Calculated properties

Crystal; Symmetry; System; Functional; Remark; Net spin on the atom (in its Voronoi cell) [electrons]
4H-silicon carbide; -; native silicon interstitial, 4H polytype, charge +1, spin 1/2, about C1 symmetry, nucleus: Si with 4 C at 1.82 to 2.02 Å and 1 Si at 2.36 Å, with the most spin; r²SCAN on HSE06 geometries; "this charge is never the stable one; probably depends on the cell's size; sensitive to the k-mesh"; 0.069
3C-gallium phosphide; -; interstitial hydrogen atom paired with a phosphorus monovacancy, charge -1, spin 1/2, about Cs symmetry, nucleus: Ga with 4 P at 2.35 to 2.37 Å, 3.97 Å from the atom with the most spin; PBEsol on HSE06 geometries; -; 0.030
sinoite (disilicon dinitride oxide); -; oxygen-on-nitrogen antisite defect paired with silicon-site aluminum, charge -1, spin 1/2, about C1 symmetry, nucleus: Si with 1 O at 1.62 Å and 2 N at 1.74 to 1.75 Å, with the most spin; PBEsol on HSE06 geometries; this charge is never the stable one; 0.590
α-Al2O3; R-3c; interstitial Rh, charge +1, spin 1, about S6 symmetry, nucleus: Rh with 6 O at 2.15 Å and 2 Al at 2.24 Å, part of the defect and with the most spin; r²SCAN on HSE06 geometries; -; 1.482